Simulation summary

Compound  Symmetry  Functional  Result
monoclinic Li3AgHg  C2/c  r²SCAN  lightness (L*) 89; color coordinate a* 0.00; b* (CIELAB color) 5; CIELAB chroma C* 5
monoclinic Cs2OsS4  P2_1/m  r2SCAN+rVV10  hole effective mass m_h* at 10° from the (001) normal 7.5 m_0; hole mass along the b-axis 18 m_0; hole band mass in a direction inclined at 10° to [100] 22 m_0